{"compound": "silver copper indium selenide (Ag2CuInSe4)", "space_group": "I-42m", "method": "rMS-RPBEl", "remark": "doubtful: it includes the strain energy of another functional's geometry", "formation enthalpy [eV per atom]": -0.08}
{"compound": "scandium hafnium nitride (ScHfN2)", "space_group": "R-3m", "system": "neutral vacancy on the Sc sublattice, vs. pure elements, 28 atoms/cell", "method": "PET-MAD-S 1.6 (machine-learned potential)", "energy of formation [eV]": 3.53}
{"compound": "SrNiGeN", "space_group": "P4/nmm", "system": "(100) facet, 3.8-Å-thick slab", "method": "PBEsol", "workfunction [eV]": 2.82}
{"compound": "Ge2SSe", "space_group": "P21/c", "method": "LDA", "remark": "doubtful: it includes the strain energy of another functional's geometry", "formation enthalpy [eV per atom]": -0.28}
{"compound": "intermetallic Mg4LaZn8", "space_group": "C2/m", "system": "neutral Zn on the Mg site (site 1 of 2), 26 atoms per supercell", "method": "r2SCAN+SOC", "DOS near EF (about ±0.4 eV) [states/eV per atom]": 0.275}
{"compound": "Cu3AgO4", "space_group": "Fmmm", "method": "SevenNet-0 (machine-learned potential)", "polycrystalline transverse sound velocity [km/s]": 1.705, "Debye temperature derived from elastic moduli [K]": 251.3}
{"compound": "ZrRuIn", "system": "(010) film, about 12 Å thick ({001} on the underlying tetragonal axes), with Cd for the outermost In", "method": "r2SCAN", "workfunction [eV]": 3.66}
{"compound": "beryllium mercury telluride (BeHg4Te5)", "space_group": "Cm", "system": "(010) facet, 8.9-Å-thick slab", "method": "PBEsol", "ionization potential (IP) [eV]": 4.97}
{"compound": "intermetallic LaRh2Zn5", "space_group": "Immm", "system": "In dopant on a Zn site (9-fold site), sublattice concentration 1/20", "method": "r2SCAN", "ΔE_sub [eV]": -0.07}
{"compound": "intermetallic AgAu4In", "space_group": "C2", "method": "SevenNet-l3i5 (machine-learned potential)", "Hill shear modulus [GPa]": 9.76, "aggregate Young's modulus Y (VRH) [GPa]": 28.39, "maximum phonon frequency at Γ (simulation cell) [1/cm]": 122.2, "ΔH_mix relative to Ag5In (R32) and Au5In (R32) [meV per atom]": -27.41, "Poisson's ratio (Voigt–Reuss–Hill average)": 0.454, "polycrystalline longitudinal sound velocity [km/s]": 2.790}
{"compound": "intermetallic Ni3Cu", "space_group": "P4/mmm", "method": "HSE06", "theoretical energy band gap [eV]": 0.00}
{"compound": "Sr2Au4AlSn3", "space_group": "P-4m2", "method": "mBEEF", "DOS near EF (about ±0.4 eV) [states/eV per atom]": 0.366}
{"compound": "Sr2Pb4O4BrCl3", "space_group": "P1", "method": "LDA", "formation enthalpy [eV per atom]": -2.05}
{"compound": "Pt2Se3Te", "space_group": "Pm", "system": "isolated sheet, 3L", "method": "r2SCAN+D3(BJ)", "remark": "doubtful", "workfunction [eV]": 4.34}
{"compound": "cadmium mercury sulfide (CdHgS2)", "space_group": "Pna21", "system": "Cu dopant on a Hg site, sublattice concentration 1/8", "method": "PBEsol", "theoretical widest band gap in the vicinity of the Fermi level [eV]": 0.250, "theoretical electronic gap between occupied and empty levels [eV]": 0.000}
{"compound": "intermetallic Sr2Pd2In3", "space_group": "C2/m", "system": "(001) facet, 20.9-Å-thick slab", "method": "HSEsol", "workfunction [eV]": 3.68}
{"compound": "intermetallic BaAg3Sn", "space_group": "I4mm", "method": "PET-MAD-S 1.6 (machine-learned potential)", "mean atomic volume [Å^3/atom]": 26.2}
{"compound": "lutetium aluminum niobium oxide (Lu2AlNbO7)", "space_group": "Cm", "system": "neutral vacancy on the O sublattice (site 4 of 5), vs. pure elements, 33 atoms/cell", "method": "MACE-MPA-0 (machine-learned potential)", "energy of formation [eV]": 6.06}
{"compound": "yttrium silver selenide (YAgSe2)", "space_group": "P212121", "system": "(001) facet, 13.6-Å-thick slab", "method": "optB88-vdW", "ionization potential (IP) [eV]": 6.11}
{"compound": "SrCa2Ir", "space_group": "Cmcm", "system": "neutral Sr-on-Ca antisite, 24-atom cell, from the pure elements", "method": "HSE06", "remark": "doubtful: it includes the strain energy of another functional's geometry", "energy of formation [eV]": 0.29}
{"compound": "intermetallic MnFe4Pt3Ni2", "space_group": "C2/m", "system": "Co dopant on a Ni site, sublattice concentration 1/6", "method": "r2SCAN", "remark": "doubtful: the cells may differ in a second way, such as a distortion that only some of them made, so their differences needn't come from the stated change", "ΔE_sub [eV]": 0.05}
{"compound": "Ge2Si", "space_group": "Cm", "system": "Ga dopant on a Si site (site 2 of 4), 12.5% Ga doping", "method": "HSE06", "theoretical widest band gap in the vicinity of the Fermi level [eV]": 0.528, "theoretical electronic gap between occupied and empty levels [eV]": 0.000}
{"compound": "intermetallic CoPt3Ni2", "space_group": "C2/m", "system": "(100) facet, 12.9-Å-thick slab", "method": "PBEsol", "total magnetic moment per atom [μB per atom]": 0.74}
{"compound": "Be2ZnSe3", "space_group": "Cc", "system": "(010) surface, 11.3 Å film", "method": "BEEF-vdW", "ionization potential (IP) [eV]": 6.04}